Q: What does r²SCAN give for a Σ11(113) copper grain boundary containing interstitial carbon at position 1 in a 2-fold supercell?
A: The E_seg per defect is -0.86 eV, the grain boundary energy is -0.3 J m-2, the excess volume is 0.309 angstrom and the specific resistance is 0.536 fΩ m².